* clean AlSb(110), reaction AsH3(g) → AsH2* + H* (dissociative adsorption; AsH2 goes to the Al atom and H to the Sb atom) at two bonded surface atoms (bare Al and bare Sb), 1.61 nm² cell: RPBE//r²SCAN+rVV10 (remark: not checked against measurements) adsorption energy before reaction (negative if bound) -0.22 eV, reaction energy (from the separated reactants to the product) 0.15 eV, reaction energy (from the separated reactants to the product, at the best site found) -0.24 eV
* hexagonal La2O3, substitutional C on the O site (CO), net magnetization 1 μB (q = +3), 2 μB (q = +2), metastable geometry for q = +3: HISS (remark: one charge is never the lowest (negative U); such values missed their lab check) relaxation energy (charge +3, from the geometry of charge +2) 1.31 eV, Huang Rhys factor (charge +3, from the geometry of charge +2) 38, effective phonon energy (charge +3, along the +3/+2 configuration coordinate) 30 meV, relaxation energy (charge +2, from the geometry of charge +3) 1.27 eV, Huang Rhys factor (charge +2, from the geometry of charge +3) 40, effective phonon energy (charge +2, along the +3/+2 configuration coordinate) 27 meV
* NH2_ads on rhodium (100): rev-vdW-DF2 shortest bond from adsorbate N to surface Rh 2.05 Å, N-H bond length within the adsorbate 1.02 Å
* a shorted capacitor of wurtzite Al0.67Sc0.33N (0001) between Ru(0001) electrodes, 8 cation planes thick, ordered alloy with zigzag chains of the rarer cation, hcp Ru strained to fit the film, abrupt single-domain model, with 2/3 N added for each outermost cation at its top interface, polarized away from the top interface: PBEsol with a finer k-mesh on r²SCAN+rVV10 geometries (remark: not checked against measurements; includes any change in the interface's reconstruction) energy change from the stoichiometric interface (relative to N2 at 0 K, uncorrected) 0.50 eV per N added
* shorted Hf0.5Zr0.5O2-based FeCAP (Pca21 phase, (111) orientation) with Pt(111) electrodes, 6 cation planes thick, ordered alloy, fcc Pt strained to fit the film, abrupt single-domain model, polarization counted from cubic fluorite, with 1/2 O added and 1/2 H added for each outermost cation at its top interface, polarized toward the top interface: LDA on r²SCAN+rVV10 geometries (remark: the same calculation in HSE06 missed its lab check; an electrode reconstructed) electron barrier (interface that the polarization points away from) 2.14 eV, electron barrier (interface that the polarization points toward) 2.39 eV, hole barrier (interface that the polarization points away from) 1.82 eV, hole barrier (interface that the polarization points toward) 1.57 eV
* cubic Y2O3 (space group Ia-3), Co on Y's site, on the Y site with 6 O neighbours at a mean 2.28 Å, net spin 3 μB at charge -1 and 2 μB at charge -2, in a metastable form at charge -1: DD-r²SCAN (remark: a lower electronic state was found; one vibration describes it poorly; the host also self-traps holes; such values missed their lab check) emission width at 0 K (hole capture at charge -2) 0.45 eV
* free-standing rutile (P42/mnm) TiO2(110) slab with 4 cation layers, 2×1 lateral cell, per face 1 × 3 O taken out and 1 × 2 N put in their place, per 38 Å² cell: r²SCAN+rVV10 (remark: not checked against measurements; the k-mesh can miss a band edge) ionisation energy (mean of both faces) 6.62 eV, electron affinity (mean of both faces) 4.38 eV, calculated band gap (counting any surface states) 2.24 eV
* aqueous cleavage of the Si-B bond of Si(OH)3-BH3⁻ (a cluster model of boron-doped silicon) by F⁻, 3 additional explicit water molecules, 1 M etchant, dissociative pathway: ωB97M-V/SMD//B3LYP-D4 (remark: this method missed its lab check; continuum solvation is poor at so high a charge) electronic energy of the product complex relative to the separated reactants -131.8 kJ/mol
* transition state of the gas-phase protolysis CrO2Cl2 + (CH3)3CNH2 → CrO2((CH3)3CNH)Cl + HCl, singlet PES: ωB97X-D3(BJ) Cr-Cl distance (breaking bond) 3.25 Å, Cr-Cl Mayer bond order (breaking bond) 0.20, H-N distance (breaking bond) 1.19 Å, H-N Mayer bond order (breaking bond) 0.51, Cr-N distance (forming bond) 1.92 Å, Cr-N Mayer bond order (forming bond) 0.82
* 4H-SiC, defect pair of substitutional P on the C site and a C vacancy defect (PC–VC), both defect sites at hexagonal (h) C positions, net magnetization 1 μB in charge state 0 and 0 μB in charge state -1: HISS (remark: one charge is never the lowest (negative U); such values missed their lab check) vertical emission energy if radiative (electron capture at charge 0) 0.36 eV, vertical photoionization energy (electron release from charge -1) 1.91 eV, vertical emission energy if radiative (hole capture at charge -1) 1.77 eV, vertical photoionization energy (hole release from charge 0) 3.32 eV
* hydroxylated α-cristobalite SiO2(101) (single silanols, 4.9 OH/nm²), gain peak (mostly the O-H stretch of weakly hydrogen-bonded OH bonded to Si; the highest in wavenumber of 3 such) in the infrared difference spectrum (after less before, reacting groups only, field normal to the surface, 20 cm-1 line width) of the step O-H* + MoOCl4 → O-MoOCl3* + HCl, cell covering 1.6 square nanometres: r²SCAN+rVV10 (remark: such values missed their lab check in r2SCAN+rVV10; the product may have lower forms) harmonic wavenumber 3789 cm-1
* HfC (space group Fm-3m), under [110] uniaxial tensile stress: r²SCAN transverse strain (along [001], at 1% tensile strain) -0.2 %, transverse strain (along [001], at 2.5% tensile strain) -0.4 %, transverse strain (along [001], at 5% tensile strain) -0.8 %, transverse strain (along [001], at 7.5% tensile strain) -1.3 %, transverse strain (along [001], at 10% tensile strain) -1.7 %, transverse strain (along [001], at 12.5% tensile strain) -2.2 %
* amorphous In-Ga-Zn oxide (In:Ga:Zn = 1:4:1), O atom (bonded to 3 Ga; 2.94 Å from the defect) at interstitial H (charge +1; as a hydroxyl; nearest metals Ga at 2.4 Å, Ga at 2.4 Å, Zn at 2.4 Å, Ga at 2.8 Å and Zn at 3.1 Å): HSE06 on r²SCAN geometries (remark: such values missed their lab check; a learned potential made the glass) quadrupole coupling C_Q of ¹⁷O 4.75 MHz
* trisilylamine adsorbed on bare β-Si3N4(0001), coverage 0.67 per nm², reacted: split into Si3NH6 (on N and Si) and 3 × H (on Si), 3 Si-H bonds opened: RPBE-D3//r²SCAN+rVV10 (remark: not checked against measurements; the surface is metastable, as it has a lower form; other products may be lower) reactive adsorption energy from the gas (negative if exothermic) -7.36 eV
* CdTe (space group F-43m), (110) biaxial tension, equal in-plane strains, zero out-of-plane normal stress: r²SCAN strain energy (at 0.8% biaxial strain) 0.9 meV/atom, strain energy (at 2% biaxial strain) 5.7 meV/atom, strain energy (at 4% biaxial strain) 22.8 meV/atom, strain energy (at 6% biaxial strain) 50.7 meV/atom, strain energy (at 8% biaxial strain) 88.4 meV/atom, strain energy (at 10% biaxial strain) 134.5 meV/atom
* reaction Al(CH3)3* + RuF5* → Al(CH3)3F* + RuF4* on the Al/Ru-terminated RuAl(110) surface: RPBE//rev-vdW-DF2 (remark: this method puts whole depositions too far uphill; a bond is so stretched that an adsorbate may be little more than its pieces) reaction energy (each species adsorbed separately) -0.75 eV